Calculated properties

crystal  space group  case  functional  remark  result
WNi2  Immm  +2% biaxial strain in the (001) plane, other dimensions held  r2SCAN  -  mean distance to the nearest neighbour 2.535 Å; shortest distance from Ni to its first shell of neighbours 2.535 Å; longest distance from Ni to its first shell of neighbours 2.685 Å
ordered V3Mo0.5W1.5  Amm2  on the lattice of Nb6MoW3  r2SCAN  -  mean distance to the nearest neighbour 2.766 Å; mean distance from the V site to its first shell of neighbours 2.959 Å
CsYSe2  R-3m  on the lattice of CsLaSe2  r2SCAN  -  mean distance to the nearest neighbour 3.174 Å; mean distance from the Y site to its 6 nearest neighbours 2.984 Å
VIrCo  P63/mmc  +1.5% biaxial strain in the (0001) plane, other dimensions held  r2SCAN  -  mean distance to the nearest neighbour 2.448 Å; shortest distance from V to its first shell of neighbours 2.367 Å; longest distance from V to its first shell of neighbours 2.703 Å
In3GaN2As2  Cm  +1% biaxial strain in the (010) plane, other dimensions held  r2SCAN  -  mean distance to the nearest neighbour 2.214 Å; shortest distance from N to its first shell of neighbours 2.005 Å; longest distance from N to its first shell of neighbours 2.274 Å
SrAuAs  P-6m2  on the lattice of SrAuP  r2SCAN  -  mean distance to the nearest neighbour 2.758 Å; mean distance from the As site to its 3 nearest neighbours 2.487 Å
AlZr6Sn  P-6m2  on the lattice of MgZr6Sn  PBEsol  -  mean distance to the nearest neighbour 3.081 Å; mean distance from the Al site to its 12 nearest neighbours 3.116 Å
SrIr2As2  I4/mmm  on the lattice of SrNi2As2  r2SCAN  -  mean distance to the nearest neighbour 2.593 Å; mean distance from the Ir site to its 4 nearest neighbours 2.440 Å
Pb3Ge2Se2Te3  R3m  on the lattice of Pb3Sn2Se2Te3  r2SCAN  -  mean distance to the nearest neighbour 2.988 Å; mean distance from the Ge site to its 6 nearest neighbours 3.087 Å
LuSb2O4Cl  P4/mmm  +2.4% biaxial strain in the (100) plane, other dimensions held  r2SCAN  -  mean distance to the nearest neighbour 2.336 Å; shortest distance from Sb to its first shell of neighbours 2.154 Å; longest distance from Sb to its first shell of neighbours 2.180 Å
HfNb2Mo  P4/mmm  +1.5% shear strain between [001] and [100]  r2SCAN  -  mean distance to the nearest neighbour 2.807 Å; shortest distance from Nb to its first shell of neighbours 2.745 Å; longest distance from Nb to its first shell of neighbours 3.247 Å
MgTiO3 (magnesium titanate)  Pnma  on the lattice of MgSiO3  HSE06  -  mean distance to the nearest neighbour 1.863 Å; mean distance from the Ti site to its 6 nearest neighbours 1.855 Å
CdTiN2  R-3m  on the lattice of CdHfN2  r2SCAN  -  mean distance to the nearest neighbour 2.260 Å; mean distance from the Ti site to its 6 nearest neighbours 2.177 Å
AlSbO4 (aluminum antimonate)  P3121  on the lattice of AlAsO4  r2SCAN  -  mean distance to the nearest neighbour 1.764 Å; mean distance from the Sb site to its 4 nearest neighbours 1.862 Å
Ba3MgAg2  P4/mmm  on the lattice of Ca3MgAg2  r2SCAN  -  mean distance to the nearest neighbour 3.247 Å; mean distance from the Ba site to its first shell of neighbours 3.409 Å
YAgSe2  P3m1  on the lattice of YAgS2  r2SCAN  -  mean distance to the nearest neighbour 2.564 Å; mean distance from the Se site to its first shell of neighbours 2.690 Å
HfO2 (hafnium oxide)  C2/m  on the lattice of TiO2  r2SCAN  -  mean distance to the nearest neighbour 1.899 Å; mean distance from the Hf site to its first shell of neighbours 1.972 Å
hexagonal indium nitride  -  +5.4% shear strain between [1-100] and [11-20]  r2SCAN  -  mean distance to the nearest neighbour 2.160 Å; shortest distance from N to its first shell of neighbours 2.160 Å; longest distance from N to its first shell of neighbours 2.173 Å
TaSi2C3  P3m1  on the lattice of TiSi2C3  r2SCAN  -  mean distance to the nearest neighbour 1.906 Å; mean distance from the Ta site to its 4 nearest neighbours 2.049 Å
KP3  I4/mcm  on the lattice of RbP3  r2SCAN  -  mean distance to the nearest neighbour 2.374 Å; mean distance from the K site to its 8 nearest neighbours 3.642 Å
GeSiC  Imm2  +3% uniaxial strain along [100], other dimensions held  r2SCAN  -  mean distance to the nearest neighbour 2.076 Å; shortest distance from C to its first shell of neighbours 2.019 Å; longest distance from C to its first shell of neighbours 2.054 Å
Ba2ZnIn3  Cm  on the lattice of Ba2MgIn3  r2SCAN  -  mean distance to the nearest neighbour 3.191 Å; mean distance from the Zn site to its 4 nearest neighbours 3.012 Å
LiCo2Si  Fm-3m  on the lattice of LiRh2Si  r2SCAN  -  mean distance to the nearest neighbour 2.487 Å; mean distance from the Co site to its 8 nearest neighbours 2.487 Å
Li3AgSi2O6  P21  on the lattice of Li3AgGe2O6  r2SCAN  -  mean distance to the nearest neighbour 1.765 Å; mean distance from the Si site to its 4 nearest neighbours 1.643 Å
ordered Ba0.5Ca0.5Se  P63/mmc  on the lattice of BaCaS2  r2SCAN  -  mean distance to the nearest neighbour 2.963 Å; mean distance from the Se site to its 6 nearest neighbours 3.026 Å
Mn3Ga2Al  Cmmm  +1.5% shear strain between [010] and [001]  r2SCAN  -  mean distance to the nearest neighbour 2.638 Å; shortest distance from Ga to its first shell of neighbours 2.632 Å; longest distance from Ga to its first shell of neighbours 2.710 Å
RuNiMgGa  F-43m  on the lattice of RuNiZnGa  r2SCAN  -  mean distance to the nearest neighbour 2.539 Å; mean distance from the Mg site to its 8 nearest neighbours 2.539 Å
Pb2CdSnTe4  R3m  +1% uniaxial strain along [0001]  r2SCAN  doubtful: the cell may not be fully relaxed  mean distance to the nearest neighbour 3.162 Å; shortest distance from Pb to its first shell of neighbours 3.229 Å; longest distance from Pb to its first shell of neighbours 3.285 Å
TiRhPdCu  Pmmm  on the lattice of ZrRhPdCu  PBEsol  -  mean distance to the nearest neighbour 2.677 Å; mean distance from the Ti site to its 12 nearest neighbours 2.760 Å
zinc-blende InSb  F-43m  +3% biaxial strain in the (001) plane, other dimensions held  r2SCAN  -  mean distance to the nearest neighbour 2.897 Å; shortest distance from In to its first shell of neighbours 2.897 Å; longest distance from In to its first shell of neighbours 2.897 Å
ordered MnSe0.125Te0.875  P3m1  on the lattice of Zn8SeTe7  r2SCAN  -  mean distance to the nearest neighbour 2.613 Å; mean distance from the Mn site to its 4 nearest neighbours 2.628 Å
AgCuZnGeTe4  I-4  +1.5% biaxial strain in the (001) plane, other dimensions held  r2SCAN  -  mean distance to the nearest neighbour 2.632 Å; shortest distance from Te to its first shell of neighbours 2.579 Å; longest distance from Te to its first shell of neighbours 2.770 Å